formula & space group & system & method & remark & O vacancy migration barrier along the lowest-energy path (HSE06) [eV] \\
\hline
orthorhombic TiCaO$_{3}$ & Pnma, no. 62 & - & HSE06 (on a learned potential's structures, which DFT didn't relax again where its forces were small, with any size correction from that potential's own relaxations, and in HSE06's lattice) & here with no correction for the supercell's size & 0.35 \\
MnSr$_{2}$SbO$_{6}$ & I4/m, no. 87 & - & a search for hops corrected in HSE06 (with a learned potential, which alone relaxed some or all structures) & here with no correction for the supercell's size & 1.14 \\
Cr$_{4}$Mn$_{3}$LaO$_{12}$ & Im-3, no. 204 & ion: O, by: vacancy, directions: 1 & a search for hops corrected in HSE06 (with a learned potential, which alone relaxed some or all structures) & - & 1.18 \\
monoclinic Nb$_{2}$CuO$_{6}$ & - & - & HSE06 (on a learned potential's structures, which DFT didn't relax again where its forces were small, with any size correction from that potential's own relaxations, and in HSE06's lattice) & here with no correction for the supercell's size & 0.98 \\
perovskite MnGdO$_{3}$ & - & ion: O, by: vacancy, directions: 1 & a search for hops corrected in HSE06 (with a learned potential, which alone relaxed some or all structures) & - & 0.89 \\
CuAs$_{2}$O$_{6}$ & C2/m, no. 12 & - & HSE06 (on a learned potential's structures, which DFT didn't relax again where its forces were small, with any size correction from that potential's own relaxations, and in HSE06's lattice) & - & 1.67 \\
Zn2Ti3O8 & P4332 & - & HSE06 (on a learned potential's structures, which DFT didn't relax again where its forces were small, with any size correction from that potential's own relaxations, and in HSE06's lattice) & here with no correction for the supercell's size & 0.82 \\
Zr$_{7}$Ba$_{2}$O$_{16}$ & R-3, no. 148 & - & HSE06 (on a learned potential's structures, which DFT didn't relax again where its forces were small, with any size correction from that potential's own relaxations, and in HSE06's lattice) & - & 1.35 \\
monoclinic FeNbO4 & P2/c & ion: O, by: vacancy, directions: 1 & HSE06 (on a learned potential's structures, which DFT didn't relax again where its forces were small, with any size correction from that potential's own relaxations, and in HSE06's lattice) & - & 1.00 \\
Bi4Si3O12 & I-43d & - & a search for hops corrected in HSE06 (with a learned potential, which alone relaxed some or all structures) & here with no correction for the supercell's size & 0.93 \\
MnZnTeO$_{6}$ & P-31c, no. 163 & - & a search for hops corrected in HSE06 (with a learned potential, which alone relaxed some or all structures) & here with no correction for the supercell's size & 1.75 \\
calcite-type FeBO$_{3}$ & R-3c, no. 167 & ion: O, by: vacancy, directions: 1 & a search for hops corrected in HSE06 (with a learned potential, which alone relaxed some or all structures) & - & 1.10 \\
Ta$_{4}$K$_{3}$O$_{12}$ & Im-3m, no. 229 & ion: O, by: vacancy, directions: 1 & a search for hops corrected in HSE06 (with a learned potential, which alone relaxed some or all structures) & - & 0.70 \\
Hf$_{7}$CeO$_{16}$ & P1, no. 1 & - & HSE06 (on a learned potential's structures, which DFT didn't relax again where its forces were small, with any size correction from that potential's own relaxations, and in HSE06's lattice) & here with no correction for the supercell's size & 0.99 \\
MoHfO$_{4}$ & C2/m, no. 12 & - & a search for hops corrected in HSE06 (with a learned potential, which alone relaxed some or all structures) & here with no correction for the supercell's size & 1.05 \\
NiBi$_{2}$O$_{6}$ & P4$_{2}$/mnm, no. 136 & ion: O, by: vacancy, directions: 1 & a search for hops corrected in HSE06 (with a learned potential, which alone relaxed some or all structures) & here with no correction for the supercell's size & 0.91 \\